With rev-vdW-DF2, we obtain for CuK2NbSe4 (100) (#70) (7.1 Å thick film) (remark: doubtful: a missing or small moment may come from starting with too little spin, or none) a work function φ of 3.98 eV. With HSE06, we obtain for LaP2Pt2Sr (11-20) (#164) (4.1 Å thick film) a work function φ of 3.52 eV. Calculations on a Si dopant on an As site (next to 3 Al and 1 Ga) in Al4As4GaP (#8) (1 of 20 replaced) with r2SCAN yield a cell parameter a of 6.891 Å, a cell length b of 19.96 Å, a unit-cell parameter c of 3.975 Å, an average bond length at the dopant site (4 nearest neighbors) of 2.417 Å and an atomic volume change ΔΩ/Ω0 of 0.087 %. With EV93, we obtain for Zr substituting for Am in RbAmCO5 (P63/mmc) (16.7% Zr) a total spin moment per cell of 19.27 μB and a maximum spin magnetic moment on a single atom of 4.276 μB.